Simulation summary

Sc₃HfIr₈ in #160 by BLYP (remark: doubtful: it includes the strain energy of another functional's geometry) => ΔHf -0.8 eV atom⁻¹
perovskite-type Mn₄C by DFT (PBEsol) (remark: doubtful) => average DOS within approximately ±0.2 eV of the Fermi level 0.804 states/eV per atom, highest spin moment of any atom 3.005 Bohr magnetons
wurtzite InN in P63mc by DFT (PBEsol) => lowest optical phonon frequency at Γ (imaginary shown as negative) 83.74 cm⁻¹
LiVSe₂ in #166 by DFT (PBEsol) => ΔHf -0.9 eV atom⁻¹
HfPtSi in #216, +2% axial strain in the [001] direction by GW (G₀W₀@PBE) => computed band gap 1.5 eV
ordered CdS₀.₂₅Se₀.₅Te₀.₂₅ in #156, (0001)-plane biaxial strain: +1.5% by Stillinger-Weber (force field) => average volume per atom 29 Å^3/atom
Ti4Al2CN in P-3m1, +1.5% biaxial strain in the (0001) plane by DFT (PBE) => average DOS within approximately ±0.2 eV of the Fermi level 0.443 states/eV per atom, E_strain 4.953 meV per atom, avg. in-plane stress (+ = tension) 4.202 GPa
SnSiO4 in I41md by SevenNet-0 (machine-learned potential) => ΔHf -2.0 eV atom⁻¹